gaseous SbOF2, name: difluorooxoantimony; r²SCAN-D4//ωB97X-D3(BJ) (remark: not checked against measurements); vertical ionization potential 11.39 eV; EA_v 3.37 eV; EA (adiabatic) 3.75 eV; E(neutral) − E(anion) at the anion's equilibrium geometry 4.00 eV
gaseous GaH(NMe2), name: (dimethylamido)hydridogallium; CCSD(T)//ωB97X-D3(BJ) (remark: not checked against measurements); vertical ionization potential 7.70 eV; adiabatic ionisation energy 6.57 eV; EA_v 0.84 eV; EA (adiabatic) 1.33 eV; E(neutral) − E(anion) at the anion's equilibrium geometry 1.68 eV
gaseous InMe(OH)2, name: dihydroxo(methyl)indium; B2GP-PLYP-D3(BJ)//ωB97X-D3(BJ) (remark: not checked against measurements); vertical ionization potential 10.66 eV; adiabatic ionisation energy 9.58 eV; EA (adiabatic) 0.75 eV; E(neutral) − E(anion) at the anion's equilibrium geometry 1.67 eV
gaseous SiF, name: fluorosilylidyne radical; CCSD(T)//ωB97X-D3(BJ) (remark: not checked against measurements); vertical ionization potential 7.47 eV; EA_v 0.76 eV; E(neutral) − E(anion) at the anion's equilibrium geometry 0.91 eV
gaseous GeCl3(NEt2), name: trichloro(diethylamino)germane; B2GP-PLYP-D3(BJ)//ωB97X-D3(BJ) (remark: not checked against measurements); vertical ionization potential 8.90 eV; EA (adiabatic) 1.31 eV; E(neutral) − E(anion) at the anion's equilibrium geometry 3.02 eV
gaseous BMeI, name: iodo(methyl)boron; B2GP-PLYP-D3(BJ)//ωB97X-D3(BJ) (remark: not checked against measurements); vertical ionization potential 7.63 eV; EA_v 0.33 eV; EA (adiabatic) 0.91 eV; E(neutral) − E(anion) at the anion's equilibrium geometry 1.69 eV
gaseous Ag(MeCp), name: (methylcyclopentadienyl)silver; PBE0-D3(BJ)//ωB97X-D3(BJ) (remark: not checked against measurements); vertical ionization potential 7.20 eV; adiabatic ionization potential with rearrangement of the cation 6.83 eV; EA_v 1.08 eV; EA (adiabatic) 1.23 eV; E(neutral) − E(anion) at the anion's equilibrium geometry 1.44 eV
gaseous In(NHMe)3, name: tris(methylamido)indium; B2GP-PLYP-D3(BJ)//ωB97X-D3(BJ) (remark: not checked against measurements); vertical ionization potential 8.07 eV; adiabatic ionisation energy 7.51 eV; EA (adiabatic) 0.51 eV; E(neutral) − E(anion) at the anion's equilibrium geometry 1.17 eV
gaseous OsH4, name: osmium tetrahydride; r²SCAN-D4//ωB97X-D3(BJ) (remark: not checked against measurements); vertical ionization potential 9.11 eV; adiabatic ionisation energy 8.56 eV; EA_v 0.61 eV; EA (adiabatic) 1.07 eV; E(neutral) − E(anion) at the anion's equilibrium geometry 1.62 eV
gaseous Zn(NEtMe), name: (ethylmethylamido)zinc; CCSD(T)//ωB97X-D3(BJ) (remark: not checked against measurements); vertical ionization potential 7.49 eV; EA_v 1.17 eV; EA (adiabatic) 1.37 eV; E(neutral) − E(anion) at the anion's equilibrium geometry 1.68 eV
gaseous Bi(vinyl), name: vinylbismuth; CCSD(T)//ωB97X-D3(BJ) (remark: not checked against measurements); vertical ionization potential 7.48 eV; adiabatic ionisation energy 7.49 eV; EA_v 1.08 eV; EA (adiabatic) 1.16 eV; E(neutral) − E(anion) at the anion's equilibrium geometry 1.13 eV
gaseous CuCl(NH3), name: amminechlorocopper; B2GP-PLYP-D3(BJ)//ωB97X-D3(BJ) (remark: not checked against measurements; the double hybrid and the other functionals disagree; an electronic state is unsure); vertical ionization potential 9.70 eV; adiabatic ionisation energy 9.74 eV
gaseous GaF3(SMe2), name: (dimethyl sulfide)trifluorogallium; r²SCAN-D4//ωB97X-D3(BJ) (remark: not checked against measurements); vertical ionization potential 10.59 eV; adiabatic ionization potential (cation consists of loosely bound fragments) 9.46 eV; electron affinity (adiabatic, anion in loosely held pieces) 1.25 eV; vertical electron detachment energy of the weakly bound anionic fragment complex 4.56 eV
gaseous TiCpCl, name: chloro(cyclopentadienyl)titanium; r²SCAN-D4//ωB97X-D3(BJ) (remark: not checked against measurements); vertical ionization potential 6.81 eV; adiabatic ionisation energy 6.73 eV; EA_v 0.66 eV
gaseous CF2ICF2I, name: tetrafluoro-1,2-diiodoethane; PBE0-D3(BJ)//ωB97X-D3(BJ); vertical ionization potential 9.62 eV
gaseous PH2(SMe), name: (methanethiolato)phosphine; PBE0-D3(BJ)//ωB97X-D3(BJ) (remark: not checked against measurements); vertical ionization potential 9.12 eV; adiabatic ionisation energy 8.43 eV
gaseous Hf(MeCp)Me(OMe), name: methoxo(methyl)(methylcyclopentadienyl)hafnium; PBE0-D3(BJ)//ωB97X-D3(BJ) (remark: not checked against measurements); vertical ionization potential 5.87 eV; adiabatic ionisation energy 5.70 eV; EA_v 0.04 eV
gaseous Ti(SMe)4, name: tetrakis(methanethiolato)titanium; PBE0-D3(BJ)//ωB97X-D3(BJ) (remark: not checked against measurements); vertical ionization potential 8.39 eV; adiabatic ionization potential with rearrangement of the cation 7.84 eV; EA_v 1.44 eV; EA (adiabatic) 2.03 eV; E(neutral) − E(anion) at the anion's equilibrium geometry 2.36 eV
gaseous BrF5, name: bromine pentafluoride; r²SCAN-D4//ωB97X-D3(BJ) (remark: not checked against measurements); vertical ionization potential 13.13 eV; adiabatic ionisation energy 12.75 eV; EA_v 1.33 eV; EA (adiabatic) 3.89 eV; E(neutral) − E(anion) at the anion's equilibrium geometry 5.19 eV
gaseous NbFCl3, name: trichlorofluoroniobium; r²SCAN-D4//ωB97X-D3(BJ) (remark: not checked against measurements); vertical ionization potential 7.91 eV; adiabatic ionisation energy 7.68 eV; EA_v 1.65 eV; EA (adiabatic) 2.14 eV; E(neutral) − E(anion) at the anion's equilibrium geometry 2.54 eV
gaseous TaOI, name: iodooxotantalum; CCSD(T)//ωB97X-D3(BJ) (remark: not checked against measurements; a ground state's spin is unsure); vertical ionization potential 7.72 eV; adiabatic ionisation energy 7.61 eV; EA (adiabatic) 2.05 eV
gaseous Ni(OAc), name: (acetato)nickel; CCSD(T)//ωB97X-D3(BJ) (remark: not checked against measurements); vertical ionization potential 8.29 eV; adiabatic ionisation energy 8.07 eV; EA_v 0.64 eV
gaseous SbS, name: antimony monosulfide; CCSD(T)//ωB97X-D3(BJ) (remark: not checked against measurements); vertical ionization potential 7.58 eV; adiabatic ionisation energy 7.63 eV; EA_v 1.53 eV; EA (adiabatic) 1.72 eV; E(neutral) − E(anion) at the anion's equilibrium geometry 1.71 eV
gaseous Sn(acac), name: (acetylacetonato)tin; CCSD(T)//ωB97X-D3(BJ) (remark: not checked against measurements); vertical ionization potential 5.81 eV; adiabatic ionisation energy 5.61 eV; EA_v 0.07 eV
gaseous TiCl2Br, name: bromodichlorotitanium; ωB97M-V//ωB97X-D3(BJ) (remark: unsure, as CCSD(T) disagrees); vertical ionization potential 9.35 eV
gaseous CBrI3, name: bromotriiodomethane; r²SCAN-D4//ωB97X-D3(BJ) (remark: this method's mean absolute error is over its lab check's limit); vertical ionization potential 8.61 eV
gaseous SnH2Et2, name: diethyldihydridotin; r²SCAN-D4//ωB97X-D3(BJ) (remark: not checked against measurements); vertical ionization potential 9.00 eV; adiabatic ionisation energy 8.27 eV
gaseous InF3(py), name: trifluoro(pyridine)indium; ωB97M-V//ωB97X-D3(BJ) (remark: not checked against measurements); vertical ionization potential 11.01 eV; adiabatic ionization potential (cation consists of loosely bound fragments) 10.41 eV; EA_v 0.72 eV; EA (adiabatic) 1.30 eV; E(neutral) − E(anion) at the anion's equilibrium geometry 1.69 eV
gaseous NiF(dmap), name: (1-dimethylamino-2-propoxo)fluoronickel; ωB97M-V//ωB97X-D3(BJ) (remark: not checked against measurements; spin-contaminated); vertical ionization potential 8.97 eV
gaseous PH2(iPr), name: isopropylphosphine; B2GP-PLYP-D3(BJ)//ωB97X-D3(BJ); vertical ionization potential 9.25 eV
gaseous BMe(NMe2), name: (dimethylamido)(methyl)boron; ωB97M-V//ωB97X-D3(BJ) (remark: not checked against measurements); vertical ionization potential 6.84 eV; adiabatic ionisation energy 5.53 eV
gaseous AlMeCl, name: chloro(methyl)aluminium; r²SCAN-D4//ωB97X-D3(BJ) (remark: not checked against measurements); vertical ionization potential 7.92 eV; EA_v 0.94 eV; EA (adiabatic) 1.32 eV; E(neutral) − E(anion) at the anion's equilibrium geometry 1.65 eV